| crystal | space group | system | theory | net spin moment of the cell [μB] | largest spin moment on one atom [μB] |
|---|---|---|---|---|---|
| NpCu2Ge2 | I4/mmm | Ni_Cu, on 1 of 10 sublattice sites | r²SCAN | 19.3 | 3.782 |
| Mg2Zn5O7 | C2/m | Ag substituting for Zn (site 1 of 3), 1 in 15 | optB88-vdW | 1 | 0.357 |